Computed values

## InSbSe3, Ti-for-In substitution (TiIn) in a sheet, 1 in 4
PET-OMat-S (machine-learned potential) results
energy of substitution: -1.28 eV